| Formula | Space group | System | Theory | Result |
|---|---|---|---|---|
| GaAlNAs | Pmm2 | -2% uniaxial deformation along [001] | DFT-PBE | electronic density of states near the Fermi level (within about 0.2 eV) 0.127 states/eV per atom |
| TaRe | Cmmm | - | DFT (LDA) | electronic density of states near the Fermi level (within about 0.2 eV) 0.527 states/eV per atom; average Fermi velocity 7.030 10⁵ m/s |
| Co-Pd compound Co5Pd3 | C2/m | -1.5% uniaxial deformation along [010] | vdW-DF-cx | electronic density of states near the Fermi level (within about 0.2 eV) 1.021 states/eV per atom; spin polarization around the Fermi energy -73.60 %; largest local spin magnetic moment μ_spin 1.816 μ_B |
| damiaoite (PtIn2) | - | at p = 4 GPa | DFT (r2SCAN) | electronic density of states near the Fermi level (within about 0.2 eV) 0.354 states/eV per atom; average Fermi velocity 12.15 10⁵ m/s |